First-principles data

harmonic transition-state theory on RPBE//rev-vdW-DF2 gives the Co(0001)-mediated cleavage SiH3N(C(CH3)(NCH(CH3)2))(CH(CH3)2)_ads → iPr-amd_ads + SiH3_ads (iPr-amd: N,N'-diisopropylacetamidinate) (remark: the path may rise further; it probably has a faster way to split; only an estimate, as no saddle converged; further bonds break past the saddle) a log10 of the site-normalized backward rate constant in s⁻¹ at unit coverages, 300 °C of -2.7 and a reactive sticking coefficient at 300 °C (log10) of -20.4. harmonic transition-state theory on RPBE//rev-vdW-DF2 predicts that the reaction H2* + I* → HI* + H* on Si-terminated hexagonal MoSi2(10-11) (remark: DFT didn't follow the whole path) has a log10 of the site-normalized backward rate constant in s⁻¹ at unit coverages, 300 °C of 8.3. harmonic transition-state theory on RPBE//rev-vdW-DF2 gives SiH3OC(CH3)(CHC(CH3)(O))(a) → SiH2OC(CH3)(CHC(CH3)(O))(a) + H(a) on CoSi2 (110) with Co/Si termination (remark: it probably has a faster way to split) a log10 of the site-normalized backward rate constant in s⁻¹ at unit coverages, 300 °C of 4.6 and a reactive sticking coefficient at 300 °C (log10) of -8.6. harmonic transition-state theory on optB88-vdW//rev-vdW-DF2 predicts that the reaction of adsorbed Al(CH3)3Cl with adsorbed Rh(CO)2 to form adsorbed Al(CH3)2Cl and Rh(CH3)(CO)2 on Rh(111) (remark: the same calculation in rev-vdW-DF2 missed its lab check on barriers; the barrier may be too low, as DFT didn't follow the whole path; only an estimate, as no saddle converged) has a log10 of the site-normalized backward rate constant in s⁻¹ at unit coverages, 300 °C of 2.4.